Calculated properties

| Crystal | Space group | System | Theory | Remark | Result | experiment |
|---|---|---|---|---|---|---|
| Al3 Ni2 | I4/mmm | - | DFT-r2SCAN | - | density 5.28 g/cm³; cohesive energy 4.55 eV/atom; states at Fermi level 0.236 per eV per atom | Al3 Ni2 (hexagonal, P-3m1): density = 4.76 g/cm³ |
| 4H-BaRhO<sub>3</sub> | - | (10-10) facet | DFT-r2SCAN | - | work function 3.5 eV | - |
| Cs2HgPdBr6 | I4/mmm | - | r2SCAN+rVV10 | - | calculated least direct gap 1.05 eV | - |
| Al3 Ca2 Sn1 | R-3m | - | RPA on RPBE's orbitals, for r2SCAN's lowest face | - | surface energy by the RPA 0.84 J/m² | - |
| D019 Co<sub>3</sub>Pt | - | - | DFT-r2SCAN | - | density 12.87 g/cm³; energy above competing phases -49 meV/atom; cohesive energy 5.08 eV/atom; states at Fermi level 0.49 per eV per atom | - |
| Pt5SiSb | P4/mmm | neutral Pt vacancy | r2SCAN with the RPA's correction | - | energy of a vacancy of Pt with the RPA's correction 0.02 eV | - |
| In2 Se1 Te2 | R-3m | - | r2SCAN+rVV10 | - | formation energy -0.4 eV/atom | - |
| AgHg2GaS4 | I-4 | - | DFT-r2SCAN | - | density 6.19 g/cm³; energy above competing phases 24 meV/atom; cohesive energy 2.72 eV/atom | - |
| GaAs | I4/mmm | - | DFT-HSE06 | - | calculated band gap 0.0 eV | GaAs (zincblende, F-43m): band gap = 1.43 eV |
| BiCu3Te3 | R-3 | - | r2SCAN+rVV10 | - | density 7.56 g/cm³; energy above competing phases 88 meV/atom; cohesive energy 3.26 eV/atom | - |
| Sc4C2As | R-3m | - | DFT-r2SCAN | the magnetic order is undecided | largest atomic moment 0.05 μB; magnetisation 0.05 T; size of the spin polarisation at Fermi level 36 % | - |
| Ga4 Ge1 Sb2 Te1 | I-42m | - | DFT-HSE06 | - | calculated least direct gap 0.91 eV; calculated band gap with spin-orbit coupling 0.69 eV | - |